[GGA-PBEsol] VFeRh14 (P4/mmm), Pt_Rh (site 4 of 5), 1 of 28 replaced: a-axis length = 5.338 Å, lattice constant c = 7.519 Å, ⟨d_NN⟩ (dopant site, 12-fold coordination) = 2.668 Å, per-atom volume change ΔV/V_0 = 0.398 %
[MS1] CoPt3Ni2 (C2/m) (remark: doubtful: it includes the strain energy of another functional's geometry): E_form = -0.16 eV atom⁻¹
[HSE06 hybrid DFT] Mn6Co5Ni (Immm), (001) slab, film thickness 6.0 Å: total magnetic moment per atom = 2.79 μB per atom
[MACE-MPA-0 (machine-learned potential)] Ga3AlB4N8 (P3m1): E_form = -0.61 eV atom⁻¹
[r2SCAN meta-GGA] TaMo2RuGe8 (Pm), neutral Ge vacancy (site 6 of 8), 24-atom cell, from the pure elements: defect formation energy = 1.54 eV
[GGA-PBEsol] YTlGeBr6 (P312) (remark: without LO-TO splitting): highest Γ-point phonon frequency = 199 1/cm
[EAM (force field)] Fe2Co5Ni3 (P3m1): isotropic shear modulus μ (Hill approximation) = 58.91 GPa, VRH-averaged elastic modulus E = 157.8 GPa, C11 = 251.9 GPa, C12 = 153.8 GPa, C13 = 91.57 GPa, C33 = 298.6 GPa
[GGA-PBEsol] Ti2NbGe6 (C222): min. optical phonon freq. at Γ (imag. as negative) = 98.41 1/cm
[HISS] Ga2TeSe, V_Se[0] in a sheet, 32 atoms/cell: calculated widest DOS gap near the Fermi level E_F = 1.358 eV, calculated HOMO-LUMO energy gap ΔE_HL = 1.358 eV
[GAM] CoPt2 (I4/mmm) (remark: doubtful: it includes the strain energy of another functional's geometry): E_form = -0.10 eV atom⁻¹
[r2SCAN+D3(BJ)] TaMoS4 (R3m), Sb_Ta, 1 of 4 replaced: ΔE_sub = 5.19 eV
[GGA-PBEsol] Ti2MoFe (P4/mmm) (remark: without LO-TO splitting): highest Γ-point phonon frequency = 327 1/cm